Calculated properties

Y3CrO6 (space group R-3) by r2SCAN+U -> bulk modulus divided by modulus of rigidity 2.40, longitudinal wave velocity 6.98 km s⁻¹, transverse sound velocity 3.62 km s⁻¹, average sound speed v_avg 4.05 km s⁻¹, TD 507 K, minimal lattice thermal conductivity (k_min) 1.4 W/m·K
Sr2Ni2GeN (space group Immm, orthorhombic) by DFT (r2SCAN) -> Vzz(N) 0.25 ×10²¹ V/m², quadrupole asymmetry parameter for nitrogen 0.01, absolute value of eQV_zz/h at the nitrogen nucleus 0.123 MHz, highest-frequency N NQR line 0.093 MHz